* Al$_{7}$Te$_{10}$ [R32, no. 155], under biaxial strain of +1% in the (10$\bar{1}$0) plane: PBE+D3(BJ) (remark: doubtful: the k-points may have missed a band edge, or a crossing of bands) electron effective mass 0.70 m_0
* Mg$_{2}$ZrSnO$_{6}$ [P4/mmm, no. 123]: LDA (VWN) electron effective mass 0.24 m_0
* Ta$_{2}$NbVO$_{10}$ [Pm, no. 6], under biaxial strain of -2.4% in the (001) plane: PBE (remark: doubtful) electron effective mass 3.05 m_0
* Y7GaN8 [P-6m2]: LAK (remark: doubtful) electron effective mass 0.54 m_0
* Sc$_{2}$Ge$_{2}$S$_{5}$ [P$\bar{3}$m1, no. 164]: PBE electron effective mass 0.38 m_0
* h-BN [P63/mmc], -3% biaxial strain in the (0001) plane: PBE+rVV10L electron effective mass 0.60 m_0
* scandium nitride (ScN) [P6$_{3}$/mmc, no. 194], strained +2.25% in shear between [0001] and [1$\bar{1}$00]: vdW-DF-cx electron effective mass 0.35 m_0
* hexagonal sodium antimonide [P6$_{3}$/mmc, no. 194]: PBEsol electron effective mass 0.07 m_0